Calculated properties

With PBE0-D3(BJ), we obtain for the gas-phase reaction MoCl5 + H2O → MoCl4(OH) + HCl (remark: not checked against measurements; the barrier from the reactants' complex may be much higher) a one-step barrier height in enthalpy at 298 K with respect to the free reactants of 15.7 kJ mol⁻¹ and an entropy change from separated reactants to the transition state of one step (298 K, 1 bar) of -145 J/(mol K).

Calculations on the gas-phase abstraction Rh(acac)(cod) + H → Rh(cyclo[CH2CH2CHCHCH2CHCHCH])(acac) + H2 (acac: acetylacetonate, cod: 1,5-cyclooctadiene) with PBE0-D3(BJ)//ωB97X-D3(BJ) (remark: the same calculation in ωB97M-V missed its lab check on activation energies) yield a doublet TS enthalpy relative to isolated reactants (T = 298 K) of 1.1 kJ mol⁻¹.

Calculations on the gas-phase reaction BiH2(vinyl) → BiH + C2H4 with ωB97M(2)//PBE0-D3(BJ) (remark: not checked against measurements; the products need a change of spin) yield an enthalpy of activation at 298 K (one step) of 121.0 kJ mol⁻¹.

With PBE0-D3(BJ)//ωB97X-D3(BJ), we obtain for the abstraction reaction RhCl3 + SiH3 → RhCl2 + SiH3Cl in the gas phase (remark: the same calculation in ωB97M-V missed its lab check on activation energies; a ground state's spin is unsure) a doublet TS enthalpy relative to isolated reactants (T = 298 K) of -234.7 kJ mol⁻¹.

With ωB97M-V//PBE0-D3(BJ), we obtain for the gas-phase reaction AsH3 + NH3 → AsH2(NH2) + H2 (remark: not checked against measurements; the barrier from the reactants' complex may be much higher) a one-step barrier height in enthalpy at 298 K with respect to the free reactants of 243.7 kJ mol⁻¹, a ΔG‡ (298 K, 1 bar), one step, relative to separated reactants of 284 kJ mol⁻¹, a ΔG‡ (500 K, 1 bar), one step, relative to separated reactants of 311 kJ mol⁻¹ and a ΔG‡ (700 K, 1 bar), one step, relative to separated reactants of 337 kJ mol⁻¹.

Calculations on the gas-phase reaction HCl + SiH(NH2)3 → H2 + SiCl(NH2)3 (second reactant: a molecular model of a hydride on nitride; surface modeled: silicon nitride) with r2SCAN-D4//ωB97X-D3(BJ) (remark: not checked against measurements) yield an enthalpy of the singlet transition state relative to the separated reactants at 298 K of 66.7 kJ mol⁻¹.

Calculations on the gas-phase reaction SiH3(StBu) → SiH3(SH) + Me2C=CH2 with ωB97M(2)//PBE0-D3(BJ) (remark: not checked against measurements) yield an enthalpy of activation at 298 K (one step) of 231.2 kJ mol⁻¹.

With ωB97M(2)//PBE0-D3(BJ), we obtain for the gas-phase reaction Zr(tBu)Cl3 → ZrHCl3 + Me2C=CH2 (remark: not checked against measurements) an enthalpy of activation at 298 K (one step) of 122.5 kJ mol⁻¹.

With r2SCAN+rVV10//PBE0-D3(BJ), we obtain for the gas-phase reaction CH2F2 → CHF + HF (remark: the same calculation in ωB97M-V missed its lab check on main-group barriers; the saddle lies below the separated products) an activation enthalpy at 298 K (one step) of 313.0 kJ mol⁻¹.

With PBE0-D3(BJ)//ωB97X-D3(BJ), we obtain for the gas-phase reaction Mo(CO)5 + Si(NH2)(OSiH3)3 → MoH(NHSi(OSiH3)3)(CO)5 (second reactant: a molecular model of an amino group on oxide; surface modeled: silicon oxynitride) (remark: not checked against measurements) an enthalpy of the singlet transition state relative to the separated reactants at 298 K of 81.2 kJ mol⁻¹.

With ωB97M-V//PBE0-D3(BJ), we obtain for the gas-phase reaction SiH3N(CH3)2 → HN(CH3)2 + SiH2 (remark: this method missed its lab check on main-group barriers) an activation enthalpy at 298 K (one step) of 275.9 kJ mol⁻¹.

With CCSD(T)//PBE0-D3(BJ), we obtain for the gas-phase reaction WO2F2 + H2 → WO2HF + HF (remark: not checked against measurements) a one-step barrier height in enthalpy at 298 K with respect to the free reactants of 141.3 kJ mol⁻¹.

With CCSD(T)//PBE0-D3(BJ), we obtain for the gas-phase reaction InMe2(OiPr) + HF → InMeF(OiPr) + CH4 (remark: not checked against measurements; the barrier from the reactants' complex may be much higher) a one-step barrier height in enthalpy at 298 K with respect to the free reactants of 31.1 kJ mol⁻¹.

Calculations on the gas-phase reaction WOCl4 + H2O → WOCl3(OH) + HCl with PBE0-D3(BJ) (remark: not checked against measurements; the barrier from the reactants' complex may be much higher) yield a one-step barrier height in enthalpy at 298 K with respect to the free reactants of 16.5 kJ mol⁻¹ and an entropy change from separated reactants to the transition state of one step (298 K, 1 bar) of -144 J/(mol K).

Calculations on the gas-phase reaction Sn(vinyl)4 → SnH(vinyl)3 + C2H2 with PBE0-D3(BJ) (remark: not checked against measurements) yield an enthalpy of activation at 298 K (one step) of 322.6 kJ mol⁻¹ and a one-step entropy change on activation at 298 K and 1 bar of 2 J/(mol K).

Calculations on the abstraction reaction PtCl2(CO)2 + SiCl3 → PtCl(CO)2 + SiCl4 in the gas phase with ωB97M-V//ωB97X-D3(BJ) (remark: this method missed its lab check on activation energies; strong spin-orbit coupling is left out) yield a doublet TS enthalpy relative to isolated reactants (T = 298 K) of -57.4 kJ mol⁻¹.